crystal & symmetry & theory & result \\
\hline
AgB2S4O16 & #2 & DFT-r2SCAN & effective mass of electrons 17.00 mₑ \\
NaCrP2Se6 & #5 & r²SCAN+rVV10 & average Na Bader charge 0.84 e; average Cr Bader charge 1.23 e; average P Bader charge 0.38 e; average Se Bader charge -0.47 e \\